At the r²SCAN+rVV10 level, MoO2Cl2 adsorbed on a full inhibitor layer of octylphosphonic acid (bound by OctPO3H2 + NH2* → PC8H18O3* + NH3; 4.3 per nm²), less one molecule per cell, on amorphous Si3N4 with 4.3 NH2 and 4.3 NH per nm² (1.16 nm² cell) (remark: one patch of a glass that a learned potential made; the reference layer relaxed to a lower form; the slab has a lower form) shows a shortest distance from the molecule's Mo to an inhibitor's H of 3.04 Å, a height of the precursor's Mo above the undisturbed layer's top heavy atom of -0.7 Å and a net Bader charge of the adsorbed molecule of -0.01 e.
According to r²SCAN+rVV10, MoCl5 adsorbed on a full inhibitor layer of butanethiol (bound by BuSH → C4H9S* + ½ H2; 5.0 per nm²) on Mo(110)-(2×1)-O (0.5 ML, threefold hollow sites) (1.82 nm² of surface per supercell) (remark: the adsorbed precursor is ionized, so this holds only at about one per cell) has a shortest distance from the molecule's Mo to an inhibitor's H of 3.11 Å, a height of the precursor's Mo above the undisturbed layer's top heavy atom of 1.5 Å and a net Bader charge of the adsorbed molecule of -0.70 e.